Simulation summary

Task: estimate the PET-OMAD-S (machine-learned potential) result for Ca3OSi in Imma (-2% biaxial strain parallel to (001)).
Answer: strain energy 7.406 meV atom⁻¹ and mean in-plane stress (negative in compression) -3.010 GPa

Task: estimate the DFT-PBEsol result for AlCuPt in Imm2.
Answer: density of states within about 0.2 eV of the Fermi energy 0.298 states/eV per atom and ⟨v_F⟩ 9.091 10⁵ m/s

Q: What does PBEsol+D3(BJ) give for NaSb in P6_3/mmc (optimized from the NiAs prototype)?
A: The calculated band-gap energy is 0.00 eV.
As measured, NaSb (monoclinic, P21/c) has a band gap of 0.8 eV (approximate).

Task: estimate the DFT-PBE result for MoN2Zr in P4/mmm.
Answer: ρ_calc 7.996 g/cm³, mean nearest-neighbour (NN) spacing 2.231 Å, lattice constant a 3.155 Å, length of lattice vector c 4.488 Å and mean distance between the molybdenum site and the 6 closest atoms 2.235 Å

Q: What does HSE06@PBE give for CdSeTeZn in I-4m2?
A: The calculated band-gap energy is 0.98 eV.

Q: What does DFT-PBEsol give for O5SiW in Amm2?
A: The formation enthalpy is -2.14 eV atom⁻¹.

Q: What does PBE+D3(BJ) give for As2Sb2SeTe5 in Pm (-0.5% biaxial strain parallel to (001))?
A: The d_max from As to its first coordination shell is 3.045 Å and the perpendicular strain ε_⊥ along the (001) normal is 0.569 %.

Q: What does DFT-PBEsol give for Cs2NO6P in Pm (+2% biaxial strain parallel to (100))?
A: The CBM effective mass is 1.00 mₑ.